Calculated properties

formula & space group & case & method & net spin on the atom (in its Voronoi cell) [electrons] & net s spin on the atom (in its PAW sphere) [electrons] & net d spin on the atom (in its PAW sphere) [electrons] \\
\hline
diamond cubic elemental silicon & Fd$\bar{3}$m & substitutional vanadium, charge -1, spin 1, about Td symmetry, nucleus: V with 4 Si at 2.44 to 2.45 Å, part of the defect and with the most spin & HSE06 & 2.235 & 0.025 & 2.020 \\